N in-diffusion at Al/Sc-terminated Al₃Sc(111), θ_N = 4.6 nm⁻² (4 atoms/cell), least-bound adatom, IS: lowest on-surface minimum, FS: lowest subsurface minimum at depth ≤ 2.15 Å, rest of the adlayer still adsorbed
functional: BEEF-vdW + harmonic transition-state theory on rescaled rev-vdW-DF2 geometries and vibrations
remark: not checked against measurements
log₁₀(k/s⁻¹) at 200 °C: 3.9
log₁₀(k/s⁻¹) at 300 °C: 5.5
log₁₀(k/s⁻¹) at 400 °C: 6.6

outward diffusion of C at the Nb(110) surface, 1.6 C atoms/nm², from its most stable site up to 2.15 Å deep to that on the surface
functional: RPBE + harmonic transition-state theory on rescaled rev-vdW-DF2 geometries and vibrations
log₁₀(k/s⁻¹) at 200 °C: 1.4
log₁₀(k/s⁻¹) at 300 °C: 3.4
log₁₀(k/s⁻¹) at 400 °C: 4.9

outward diffusion of N at the Ni/Si-terminated NiSi(111) surface, axes b < a < c, the most weakly bound atom of an adsorbed layer of 10.4 N atoms/nm² (8 per cell), with the others left on the surface, from its most stable site 2.15 to 4.3 Å deep to that up to 2.15 Å deep
functional: RPBE + harmonic transition-state theory on rescaled rev-vdW-DF2 geometries and vibrations
remark: not checked against measurements; a whole plane shifted sideways, so it may depend on the slab's size
log₁₀(k/s⁻¹) at 200 °C: 5.1
log₁₀(k/s⁻¹) at 300 °C: 6.5
log₁₀(k/s⁻¹) at 400 °C: 7.5

outward diffusion of H at the Si-terminated Mo3Si(110) surface, 1.5 H atoms/nm², from its most stable site up to 2.15 Å deep to that on the surface, no tunneling
functional: BEEF-vdW + harmonic transition-state theory on rescaled rev-vdW-DF2 geometries and vibrations
remark: not checked against measurements
log₁₀(k/s⁻¹) at 200 °C: 12.1
log₁₀(k/s⁻¹) at 300 °C: 12.3
log₁₀(k/s⁻¹) at 400 °C: 12.5

outward migration of hydrogen at the Al/Ni-terminated (110) surface of NiAl, the most weakly bound atom of an adsorbed layer of 10.0 H atoms/nm² (7 per cell), with the others left on the surface, from its most stable site up to 2.15 Å deep to that on the surface, no tunneling
functional: r2SCAN+rVV10 + harmonic transition-state theory on rescaled rev-vdW-DF2 geometries and vibrations
remark: not checked against measurements
log₁₀(k/s⁻¹) at 200 °C: 7.7
log₁₀(k/s⁻¹) at 300 °C: 8.6
log₁₀(k/s⁻¹) at 400 °C: 9.3

inward diffusion of N at the ferromagnetic Co(0001) surface, 2.1 N nm⁻², initial state: lowest-energy site ≤ 2.15 Å deep, final state: lowest-energy site 2.15–4.3 Å deep
functional: rev-vdW-DF2 + harmonic transition-state theory
log₁₀(k/s⁻¹) at 200 °C: -2.8
log₁₀(k/s⁻¹) at 300 °C: -0.1
log₁₀(k/s⁻¹) at 400 °C: 1.8

F migration (inward) at CoSi₂(111) (Si termination), weakest-bound of 2 F adatoms per supercell (4.0 atoms/nm²), from its preferred subsurface site in the top 2.58 Å to its preferred site 2.58 to 5.16 Å below the surface, others still adsorbed
functional: rev-vdW-DF2 + harmonic transition-state theory
remark: not checked against measurements; the thin clean slab is slightly more stable with its upper planes slid; metastable, as a structure with a displaced host atom lies lower; a whole plane shifted sideways, so it may depend on the slab's size; a lower minimum on the outer side makes the barrier from there higher; the saddle leads to a state with a displaced host atom
log₁₀(k/s⁻¹) at 200 °C: 6.2
log₁₀(k/s⁻¹) at 300 °C: 7.3
log₁₀(k/s⁻¹) at 400 °C: 8.1

amorphous phosphosilicate with a 1:8 phosphorus-to-silicon atom ratio (represented by Si₃₂P₄O₇₄), reaction Si-O + H2O → Si-OH + H-O of one molecule with one Si-O bond, one bond chosen as representative, 1.62 Å long, coordination 4 O at the attacked Si and 2 Si at the leaving O, angle at that O 137°
functional: transition-state theory on r2SCAN+rVV10
remark: not checked against measurements; the glass is a bond-switching model; may be several orders of magnitude too high; no tunnelling or back reaction
intrinsic rate constant at 25 °C with the molecule in place at the bond (log10 of the value in s⁻¹): -16.9

outward diffusion of N at the Si-terminated MnP-type RhSi(011) surface, axes b < a < c, 1.3 N atoms/nm², from its most stable site 2.15 to 4.3 Å deep to that up to 2.15 Å deep
functional: RPBE + harmonic transition-state theory on rescaled rev-vdW-DF2 geometries and vibrations
remark: not checked against measurements; a whole plane shifted sideways, so it may depend on the slab's size
log₁₀(k/s⁻¹) at 200 °C: 2.1
log₁₀(k/s⁻¹) at 300 °C: 4.1
log₁₀(k/s⁻¹) at 400 °C: 5.4

outward diffusion of O at the Al-terminated Al3Ta(110) surface, the most weakly bound atom of an adsorbed layer of 10.0 O atoms/nm² (7 per cell), with the others left on the surface, from its most stable site 2.15 to 5 Å deep to that up to 2.15 Å deep
functional: rev-vdW-DF2 + harmonic transition-state theory
remark: not checked against measurements
log₁₀(k/s⁻¹) at 200 °C: 10.6
log₁₀(k/s⁻¹) at 300 °C: 11.0
log₁₀(k/s⁻¹) at 400 °C: 11.2

gas-phase reaction Ta(CH3)3Cl2 → Ta(CH2)(CH3)Cl2 + CH4
functional: transition-state theory on PBE0-D3(BJ) with Lindemann falloff
remark: the same calculation in ωB97M-V missed its lab check on main-group rates
log10 k(T, p) in s⁻¹ for T = 300 °C, p = 100 Pa, bath gas N₂: -0.6

gas-phase reaction CH3CH(CH3)NCCH2 → CH3CHCH2 + CH2CNH
functional: transition-state theory on ωB97M(2)//ωB97M-V with Lindemann falloff
remark: the same calculation in ωB97M-V missed its lab check on main-group rates
log10 k(T, p) in s⁻¹ for T = 300 °C, p = 100 Pa, bath gas N₂: -11.5